CoCp(CO)2 adsorbed on fluorinated α-Al2O3(0001), with 15.3 bridging F per nm², adsorbed without dissociation, 0.73/nm² by r2SCAN+rVV10 -> energy cost of deforming the surface to its adsorbed geometry 0.01 eV, molecular deformation energy on adsorption 0.00 eV, E_int between the deformed adsorbate and surface -0.49 eV, Ec^nl contribution to E_ads -0.36 eV
aniline adsorbed on Si(100)-(2×1), with one NH2 and one H on each dimer, and every NH2 on the same side of the row, adsorbed without dissociation, 0.85/nm² by r2SCAN+rVV10 (remark: not checked against measurements) -> adsorption energy, defined as E(adsorbate/surface) − E(surface) − E(free adsorbate) -0.65 eV
clean (110) facet of Mo, reaction MoO2Cl2 → MoOCl2* + O* at a full inhibitor layer of HCOOH (bound by HCOOH → CHO2* + ½ H2; 7.2 per nm²), 1.54 nm² periodic slab model by rev-vdW-DF2//r2SCAN+rVV10 (remark: not checked against measurements) -> reaction energy from the separated reactants to the adsorbed products -0.36 eV
a shorted capacitor of tetragonal (P4mm) PbTiO3 (001) between Pt(001) electrodes, 17 cation planes thick, ending in TiO2, at -2% biaxial strain, fcc Pt strained to fit the film, abrupt single-domain model, at the interface that the polarization points toward by r2SCAN+rVV10 (remark: not checked against measurements) -> areal density of Ti(film)–Pt(electrode) contacts 27.7 per nm², shortest Ti(film)–Pt(electrode) distance 2.88 angstrom, avg. contact length, film Ti to electrode Pt 2.88 angstrom
gaseous WF, name: tungsten monofluoride by ωB97M-V//ωB97X-D3(BJ) -> electronic energy difference E(quartet) − E(sextet) 0.24 eV
pristine NiSi(010) in the Pnma setting with b as the smallest lattice parameter, surface Ni atom (bonded to H and 4 Si, and to Ge of the adsorbate; 0.3 Å above the adsorbate-free surface's top heavy atom) beside intact adsorbed GeH4, at a coverage of 0.89/nm² by RPBE ΔSCF on r2SCAN+rVV10 geometries (remark: its lab check passed, but had no case like this; the thin slab distorts; the surface is metastable, as it has a lower form; partly dissociated, with a bond stretched by over 18%; at best metastable, as a reacted form is lower) -> Ni 2p3/2 binding energy shift relative to the substrate peak -0.22 eV
breithauptite (NiSb), monocrystalline with (0001) top facet, current flow in the plane of that facet and normal to [11-20], zero surface specularity by r2SCAN + a Boltzmann size-effect model (remark: not checked against measurements; its bulk resistivity comes from a calculation that missed its lab check) -> resistivity of a 5 nm wide square wire at 295 K 30.6 μΩ cm, resistivity of a 10 nm wide square wire at 295 K 19.1 μΩ cm, resistivity of a 20 nm wide square wire at 295 K 13.2 μΩ cm
wurtzite AlN, substitutional Cl impurity at the N site (Cl_N), charge -1, spin 1/2, about Cs symmetry, nucleus: Al with 4 N at 1.83 to 1.90 Å, 5.22 Å from the atom with the most spin, mean of 4 alike by DD-PBE0 on HSE06 geometries -> ²⁷Al nuclear quadrupole coupling constant (NQCC) -3.75 MHz, net unpaired spin inside the atomic Voronoi polyhedron 0.005 electrons
monoclinic HfO2 in P21/c, interstitial H atom adjacent to a substitutional F impurity at the O site (H_i–F_O), charge -1, spin 1/2, on the O site with 3 Hf at a mean 2.08 Å, about C1 symmetry, nucleus: O with 4 Hf at 2.12 to 2.28 Å, 2.12 Å from the atom with the most spin by r2SCAN on HSE06 geometries (remark: this charge is never the stable one) -> CQ(¹⁷O) 0.52 MHz, net unpaired spin inside the atomic Voronoi polyhedron 0.078 electrons
elementary step SiF3CH3* + * → CH3* + SiF3* on Si-terminated Mo3Si(110) by harmonic transition-state theory on RPBE//rev-vdW-DF2 (remark: DFT didn't follow the whole path; the reactant is unbound in this method, so this means little) -> log10 of the rate constant of the forward reaction in s⁻¹ at 200 °C -4.5, log10 of the rate constant of the forward reaction in s⁻¹ at 300 °C -1.8, log10 of the rate constant of the forward reaction in s⁻¹ at 400 °C 0.1
MoSi2(10-11) surface reaction CH3O* → CH3* + O* (hexagonal crystal structure, Si-terminated slab) by harmonic transition-state theory on RPBE//rev-vdW-DF2 -> log10 of the rate constant of the forward reaction in s⁻¹ at 200 °C -3.9, log10 of the rate constant of the forward reaction in s⁻¹ at 300 °C -0.9, log10 of the rate constant of the forward reaction in s⁻¹ at 400 °C 1.3, log10(k_rev/s⁻¹) at 300 °C, per site at unit coverages -10.2
WC in P-6m2, interstitial Li by r²SCAN -> QTAIM atomic charge q(Li) 0.74 e, atomic magnetic moment of lithium 0.0 Bohr magnetons, V_rel 5.7 Å3, closest Li-C contact 1.76 angstrom, closest Li-W contact 2.26 angstrom
tetragonal (P42/nmc) Hf0.5Zr0.5O2 with W on 6.25% of the cation sites and compensating vacancies on 3.12% of the cation sites, stress-free, one quasi-random Zr15Hf14W2O64 cell by r2SCAN+rVV10 (remark: this method missed its lab check; the tetragonal cell is distorted, and is tetragonal only on average) -> orientationally averaged static dielectric constant, clamped cell 37.7, smallest principal component of the clamped static dielectric tensor 23.0, intermediate principal static dielectric constant (strain-clamped) 36.9, largest principal low-frequency dielectric constant, clamped (fixed strain) 53.3
non-crystalline In-Ga oxide of metal composition In:Ga = 1:1, O atom (bonded to 1 In and 2 Ga; 2.84 Å from the defect) at interstitial H (charge -1; as H on metal; nearest metals In at 1.8 Å, Ga at 2.3 Å, Ga at 2.9 Å, In at 3.0 Å and Ga at 3.2 Å) by HSE06 on r2SCAN geometries (remark: such values missed their lab check; a learned potential made the glass; usually not the lowest form at this charge) -> ¹⁷O quadrupolar coupling constant C_Q 5.38 MHz
amorphous mixed oxide of indium, gallium and zinc in the atomic proportions 3:1:2, O atom (of a hydroxyl; neighbours In at 2.14 Å (which has 6 O), In at 2.31 Å (6 O), In at 2.46 Å (6 O); H at 0.977 Å; 0.98 Å from the defect) at interstitial H (charge +1; as a hydroxyl; nearest metals In at 2.6 Å, In at 2.7 Å, In at 2.8 Å, Ga at 2.8 Å and In at 2.9 Å) by r2SCAN ΔSCF (remark: a learned potential made the glass; without the cell's charged background, about 0.2 eV higher per unit of positive charge) -> O 1s XPS binding energy shift vs. the mean over O atoms in the defect-free film 1.38 eV
single silver solute atom on a substitutional site 4.7 Å below the (111) surface of aluminum by rev-vdW-DF2 (remark: this method missed its lab check on pure metals) -> substitution energy of Ag for Al relative to bulk Ag and bulk Al 0.10 eV